Simulation summary

Task: estimate the ωB97M-V/SMD//B3LYP-D4 result for Sc-O bond breaking by acid hydrolysis (H3O⁺, aqueous) in the ScF2(H2O)-OSc(OH)2(H2O) cluster model of Sc2O3 (3 further explicit waters, etchant at 1 mol/L, hydrolysis) (remark: this method missed its lab check; the metal has fewer neighbors than in many solids, so may react far more easily than its film; the metal may hold too few waters; ωB97M-V's barriers on metals are below measured ones; forms with a further bridge, which can be much lower, were left out).
Answer: activation free energy at 25 °C (largest rise from the reactants or any earlier minimum) 57.5 kJ mol⁻¹ and log10 of the per-bond transition state theory rate in s⁻¹ at 25 °C in 1 M etchant 2.7

Task: estimate the LC-ωPBE-D3(BJ)/SMD//B3LYP-D4 result for the reaction Si(SiH3)F2-SiH3 + HF (Si-Si cleavage, aqueous, Si cluster model) (1 further explicit water, etchant at 1 mol/L, direct path with no adduct) (remark: this method missed its lab check).
Answer: activation free energy at 25 °C (largest rise from the reactants or any earlier minimum) 129.1 kJ mol⁻¹ and log10 of the per-bond transition state theory rate in s⁻¹ at 25 °C in 1 M etchant -9.8

Q: What does LC-ωPBE-D3(BJ)/SMD//B3LYP-D4 give for the aqueous cleavage of the Si-Si bond of SiH(OSiH3)2-SiH3 (a cluster model of silicon's native oxide) by HF2⁻ (3 further explicit waters, etchant at 1 mol/L, associative path) (remark: this method missed its lab check; rough, as its top isn't a saddle)?
A: The activation free energy at 25 °C (largest rise from the reactants or any earlier minimum) is 80.3 kJ mol⁻¹ and the log10 of the per-bond transition state theory rate in s⁻¹ at 25 °C in 1 M etchant is -1.3.

Task: estimate the PBE0-D3(BJ)/SMD//B3LYP-D4 result for the aqueous cleavage of the In-O bond of In(OH)2(H2O)-OIn(OH)2(H2O) (a cluster model of In2O3) by HF with H3O⁺ (3 further explicit waters, etchant at 1 mol/L, its parts already together, an alternative to the lowest path found, a path on which the metal first binds the new group) (remark: this method missed its lab check; the metal has fewer neighbors than in many solids, so may react far more easily than its film; the metal may hold too few waters; ωB97M-V's barriers on metals are below measured ones; forms with a further bridge, which can be much lower, were left out).
Answer: activation free energy at 25 °C (largest rise from the reactants or any earlier minimum) 53.5 kJ mol⁻¹

Q: What does PBE0-D3(BJ)/SMD//B3LYP-D4 give for the aqueous cleavage of the Si-Ge bond of Si(GeH3)3-GeH3 (a cluster model of SiGe) by HF2⁻ (3 further explicit waters, etchant at 1 mol/L, associative path) (remark: this method missed its lab check; ωB97M-V's barriers for Ge and SiGe are far above those from measured etch rates)?
A: The activation free energy at 25 °C (largest rise from the reactants or any earlier minimum) is 112.9 kJ mol⁻¹ and the log10 of the per-bond transition state theory rate in s⁻¹ at 25 °C in 1 M etchant is -7.0.

Q: What does ωB97M-V/C-PCM//B3LYP-D4 give for the Ge–H bond-breaking reaction of GeH(SiH3)(OH)–H, a cluster model for SiGe, with OH⁻(aq) (3 further explicit waters, etchant at 1 mol/L, an alternative to the lowest path found, associative path) (remark: this method missed its lab check; ωB97M-V's barriers for Ge and SiGe are far above those from measured etch rates)?
A: The activation free energy at 25 °C (largest rise from the reactants or any earlier minimum) is 103.8 kJ mol⁻¹.

Task: estimate the PBE0-D3(BJ)/SMD//B3LYP-D4 result for the aqueous cleavage of the Ti-N bond of Ti(OH)3-NH2 (a cluster model of the oxidised surface of a nitride of Ti) by HCl (3 further explicit waters, etchant at 1 mol/L, its parts already together, a path on which the metal first binds the new group) (remark: this method missed its lab check; a lower path may exist; the metal has fewer neighbors than in many solids, so may react far more easily than its film; the metal may hold too few waters; ωB97M-V's barriers on metals are below measured ones).
Answer: activation free energy at 25 °C (largest rise from the reactants or any earlier minimum) 101.5 kJ mol⁻¹ and common logarithm of the transition-state theory (TST) rate per bond per second with 1 molar pre-associated etchant at 25 °C -5.0

Q: What does ωB97M-V/C-PCM//B3LYP-D4 give for the aqueous hydrolysis of the Si-N bond of Si(OH)3-NHSiH3 (Si3N4 cluster model) assisted by ethylenediamine (EDA) (3 further explicit waters, etchant at 1 mol/L, associative path) (remark: this method missed its lab check; ωB97M-V's Si-N barriers are far below those from measured etch rates)?
A: The activation free energy at 25 °C (largest rise from the reactants or any earlier minimum) is 67.1 kJ mol⁻¹ and the log10 of the per-bond transition state theory rate in s⁻¹ at 25 °C in 1 M etchant is 1.0.

Q: What does r2SCAN-D4/SMD//B3LYP-D4 give for Si–N scission by HF2⁻(aq) in SiH(NH2)2-NHSiH3 (H-rich nitride/polysilazane cluster model) (3 further explicit waters, etchant at 1 mol/L, associative path) (remark: this method missed its lab check; probably overstates the barrier, as another protonated group would leave first; ωB97M-V's Si-N barriers are far below those from measured etch rates)?
A: The activation free energy at 25 °C (largest rise from the reactants or any earlier minimum) is 66.4 kJ mol⁻¹ and the log10 of the per-bond transition state theory rate in s⁻¹ at 25 °C in 1 M etchant is 1.2.

Task: estimate the r2SCAN-D4/SMD//B3LYP-D4 result for the Si(OH)-Si + OH⁻ reaction in water (Si-Si dimer bond cleavage, H-capped nine-atom Si(100) cage model of silicon) (3 further explicit waters, etchant at 1 mol/L, direct path with no adduct) (remark: this method missed its lab check; a lower path may exist).
Answer: activation free energy at 25 °C (largest rise from the reactants or any earlier minimum) 66.7 kJ mol⁻¹ and log10 of the per-bond transition state theory rate in s⁻¹ at 25 °C in 1 M etchant 1.1

Q: What does DLPNO-CCSD(T)/CBS//B3LYP-D4 plus ωB97M-V/SMD solvation give for acid hydrolysis of the Si–N bond in the silicon nitride cluster model Si(NH2)3-NHSiH3 by H3O⁺ in aqueous solution (3 further explicit waters, etchant at 1 mol/L, associative path) (remark: this method missed its lab check; probably overstates the barrier, as another protonated group would leave first; another path, with a much lower barrier, may be taken instead; ωB97M-V's Si-N barriers are far below those from measured etch rates)?
A: The activation free energy at 25 °C (largest rise from the reactants or any earlier minimum) is 71.1 kJ mol⁻¹ and the log10 of the per-bond transition state theory rate in s⁻¹ at 25 °C in 1 M etchant is 0.3.

Q: What does LC-ωPBE-D3(BJ)/SMD//B3LYP-D4 give for the aqueous cleavage of the B-O bond of B(OH)F-OSi(OH)3 (a cluster model of borosilicate glass) by HF with H3O⁺ (3 further explicit waters, etchant at 1 mol/L, its parts already together, associative path) (remark: this method missed its lab check; rough, as its top isn't a saddle)?
A: The effective activation Gibbs energy at 25 °C (maximum rise above the lowest preceding minimum, reactants and off-path minima included) is 51.0 kJ mol⁻¹ and the common logarithm of the transition-state theory (TST) rate per bond per second with 1 molar pre-associated etchant at 25 °C is 3.9.

Task: estimate the PBE0-D3(BJ)/SMD//B3LYP-D4 result for hydrolysis of the Si–N bond in the silicon nitride cluster model Si(NH2)2(OH)-N(SiH3)2 by water in aqueous solution (3 further explicit waters, in pure water, associative path) (remark: this method missed its lab check; probably overstates the barrier, as another protonated group would leave first; ωB97M-V's Si-N barriers are far below those from measured etch rates).
Answer: effective activation Gibbs energy at 25 °C (maximum rise above the lowest preceding minimum, reactants and off-path minima included) 73.1 kJ mol⁻¹ and log10 of the Eyring rate constant per bond (s⁻¹) in pure water at 25 °C 0.0

Q: What does LC-ωPBE-D3(BJ)/SMD//B3LYP-D4 give for the aqueous hydrolysis of the Si-N bond of SiF3-NHSiH3 (Si3N4 cluster model) assisted by ethylenediamine (EDA) (3 further explicit waters, etchant at 1 mol/L, associative path) (remark: this method missed its lab check; another path, with a much lower barrier, may be taken instead; ωB97M-V's Si-N barriers are far below those from measured etch rates)?
A: The activation free energy at 25 °C (largest rise from the reactants or any earlier minimum) is 47.0 kJ mol⁻¹ and the log10 of the per-bond transition state theory rate in s⁻¹ at 25 °C in 1 M etchant is 4.6.

Q: What does ωB97M-V/SMD//B3LYP-D4 give for the aqueous cleavage of the Si-O bond of Si(CH3)2(OH)-OSi(OH)3 (a cluster model of a low-k organosilicate) by H3PO4 (3 further explicit waters, etchant at 1 mol/L, direct path with no adduct) (remark: this method missed its lab check)?
A: The activation free energy at 25 °C (largest rise from the reactants or any earlier minimum) is 94.6 kJ mol⁻¹, the log10 of the per-bond transition state theory rate in s⁻¹ at 25 °C in 1 M etchant is -3.8 and the log_10 of the per-bond second-order Eyring rate constant (M⁻¹ s⁻¹) at 25 °C in the dilute limit is -3.8.

Task: estimate the PBE0-D3(BJ)/SMD//B3LYP-D4 result for the cleavage of the Ge-H bond in Ge(OH)3-H by aqueous F⁻ (3 further explicit waters, etchant at 1 mol/L, associative path) (remark: this method missed its lab check; ωB97M-V's barriers for Ge and SiGe are far above those from measured etch rates).
Answer: activation free energy at 25 °C (largest rise from the reactants or any earlier minimum) 136.0 kJ mol⁻¹ and log10 of the per-bond transition state theory rate in s⁻¹ at 25 °C in 1 M etchant -11.0

Q: What does r2SCAN-D4/SMD//B3LYP-D4 give for the aqueous cleavage of the Si-H bond of Si(BH3⁻)(SiH3)(OH)-H (a cluster model of silicon with boron) by HF2⁻ (3 further explicit waters, etchant at 1 mol/L, direct path with no adduct) (remark: this method missed its lab check; continuum solvation is poor at so high a charge)?
A: The activation free energy at 25 °C (largest rise from the reactants or any earlier minimum) is 87.1 kJ mol⁻¹ and the log10 of the per-bond transition state theory rate in s⁻¹ at 25 °C in 1 M etchant is -2.5.

Q: What does PBE0-D3(BJ)/SMD//B3LYP-D4 give for the aqueous cleavage of the Hf-O bond of Hf(OH)3-OY(OH)2(H2O) (a cluster model of doped or mixed HfO2) by water (3 further explicit waters, in pure water, hydrolysis) (remark: this method missed its lab check; the metal has fewer neighbors than in many solids, so may react far more easily than its film; the metal may hold too few waters; ωB97M-V's barriers on metals are below measured ones; forms with a further bridge, which can be much lower, were left out)?
A: The activation free energy at 25 °C (largest rise from the reactants or any earlier minimum) is 54.5 kJ mol⁻¹ and the log10 of the Eyring rate constant per bond (s⁻¹) in pure water at 25 °C is 3.3.

Q: What does PBE0-D3(BJ)/SMD//B3LYP-D4 give for the reaction Si(OH)3-SiH3 + OH⁻ (Si-Si cleavage, aqueous, Si cluster model) (6 further explicit waters, etchant at 1 mol/L, an alternative to the lowest path found, associative path) (remark: this method missed its lab check)?
A: The activation free energy at 25 °C (largest rise from the reactants or any earlier minimum) is 60.4 kJ mol⁻¹.

Task: estimate the LC-ωPBE-D3(BJ)/SMD//B3LYP-D4 result for Ge-Ge bond scission by HF(aq) in GeH(GeH3)(SiH3)-GeH3 (a molecular model of SiGe) (3 further explicit waters, etchant at 1 mol/L, direct path with no adduct) (remark: this method missed its lab check; ωB97M-V's barriers for Ge and SiGe are far above those from measured etch rates).
Answer: activation free energy at 25 °C (largest rise from the reactants or any earlier minimum) 177.5 kJ mol⁻¹ and log10 of the per-bond transition state theory rate in s⁻¹ at 25 °C in 1 M etchant -18.3

Q: What does PBE0-D3(BJ)/SMD//B3LYP-D4 give for Si-H bond cleavage in Si(GeH3)(SiH3)(OH)-H (a cluster model of SiGe) by F⁻ in aqueous solution (3 further explicit waters, etchant at 1 mol/L, an alternative to the lowest path found, associative path) (remark: this method missed its lab check)?
A: The activation free energy at 25 °C (largest rise from the reactants or any earlier minimum) is 79.1 kJ mol⁻¹.

Q: What does LC-ωPBE-D3(BJ)/SMD//B3LYP-D4 give for the aqueous cleavage of the Si-C bond of Si(CH2SiH3)2(OH)-CH2SiH3 (a cluster model of SiC or SiCO) by F⁻ (3 further explicit waters, etchant at 1 mol/L, associative path) (remark: this method missed its lab check)?
A: The activation free energy at 25 °C (largest rise from the reactants or any earlier minimum) is 167.2 kJ mol⁻¹ and the log10 of the per-bond transition state theory rate in s⁻¹ at 25 °C in 1 M etchant is -16.5.

Q: What does PBE0-D3(BJ)/SMD//B3LYP-D4 give for Zr–O bond cleavage in ZrF3-OZr(OH)3 (a cluster model of ZrO2) by H3PO4 in aqueous solution (3 further explicit waters, etchant at 1 mol/L, a path on which the metal first binds the new group) (remark: this method missed its lab check; the metal has fewer neighbors than in many solids, so may react far more easily than its film; the metal may hold too few waters; ωB97M-V's barriers on metals are below measured ones; forms with a further bridge, which can be much lower, were left out)?
A: The activation free energy at 25 °C (largest rise from the reactants or any earlier minimum) is 55.1 kJ mol⁻¹ and the log10 of the per-bond transition state theory rate in s⁻¹ at 25 °C in 1 M etchant is 3.1.

Q: What does r2SCAN-D4/SMD//B3LYP-D4 give for the neutral hydrolysis of the Si–O bond of the borosilicate glass model cluster Si(OH)3–OB(OH)2 in water (3 further explicit waters, in pure water, associative path) (remark: this method missed its lab check)?
A: The activation free energy at 25 °C (largest rise from the reactants or any earlier minimum) is 64.6 kJ mol⁻¹ and the log10 of the Eyring rate constant per bond (s⁻¹) in pure water at 25 °C is 1.5.